Calculated properties

When HfZrTi2O8 (space group C222) ((001)-plane biaxial strain: -0.75%) is calculated with GGA-PBEsol, the theoretical band gap is 2.2 eV. We ran HSE06@PBE on Cd3HgTe4 (space group Cm) (-1.5% biaxial strain parallel to (010), zero out-of-plane strain) and found that its theoretical band gap is 1.1 eV. Measurements on Cd0.75Hg0.25Te (alloy, F-43m) find an optical gap of 1.15 eV (film, electrodeposited as x = 0.72, annealed at 300 C with Hg loss, optical absorption). We ran HSEsol on a sheet of Ge2SeS and found that its theoretical band gap is 1.5 eV. We ran PBE0@PBE on SnSiO4 (space group Cmmm) (+4.5% shear deformation between [010] and [100]) and found that its theoretical band gap is 4.8 eV.